First-principles data

GaTa$_4$C$_3$ (P6$_3$/mmc, no. 194) / r2SCAN meta-GGA / computed band gap: 0.0 eV
tetragonal Hf$_2$Si(001) grown on fcc Au(100) / r²SCAN+rVV10 / work of separation: 4.47 J/m² / shortest distance across: 2.80 Å / contact potential: -0.813 eV
Nb$_3$Ta on a-Al$_2$O$_3$ / r2SCAN meta-GGA (remark: a learned potential made the glass) / work function of the parted electrode: 3.77 eV / unrelaxed work of separation: 2.80 J/m²
AlY$_4$N$_3$ (21$\bar{3}$0) (P6$_3$/mmc, no. 194) / r2SCAN meta-GGA / surface energy: 1.4 J/m²
Pm-3m Ba3SnO(110) on Im-3m Mo(110) / r²SCAN+rVV10 / work of separation: 1.32 J/m² / shortest distance across: 2.83 Å / contact potential: -2.95 eV
Cd$_8$Ni$_4$Li (100) (I4/mmm, no. 139), ISPIN = 1 / r2SCAN meta-GGA / surface energy: 1.0 J/m²
hexagonal Tb(10$\bar{1}$1) grown on orthorhombic GeS(100) / r²SCAN+rVV10 (remark: this method failed a lab check: work of separation) / work of separation: 2.36 J/m²
Fm-3m Au(110) on Ia-3 In2O3(110) / r²SCAN+rVV10 (remark: this method failed a lab check: work of separation) / work of separation: 1.27 J/m²